First-principles data

compound, symmetry, system, functional, remark, result
CoSi2, Fm-3m, Be on Si's site, DFT-r2SCAN, -, q_Bader(Be) 1.55 e; magnetic moment on the Be atom 0 μB; Ω_rel -1.8 Å³; minimum Be-Co distance 2.31 Å; minimum Be-Si distance 2.62 Å
N penetration TS at NiAl(100) (Al-terminated), -, "1.5 N atoms/nm², between its most stable site on the surface and that up to 2.15 Å deep", rev-vdW-DF2, -, maximum host-atom displacement 0.43 Å; deformation energy E_def of the host lattice 0.90 eV
sulfur–oxygen-vacancy complex in the vicinity of the Si(001)–HfO2 interface, -, "0.3 Å into the amorphous HfO2 from interface 1, the upper (001) face of Si against HfO2", DFT-HSE06, one site in one model; a lower structure may be missing; includes a wider rearrangement of the stack; not checked against measurements, energy gain on capture of a free S atom (positive if bound) without change of the charge state +2 6.18 eV
a-GaZnO (Ga:Zn = 1:1), -, "Ga atom (bonded to 5 O at 1.87 to 2.32 Å), defect-free, quenched sample 5", HSE06 on r2SCAN geometries, such values missed their lab check; a learned potential made the glass, ⁷¹Ga quadrupole coupling constant (C_Q) 13.1 MHz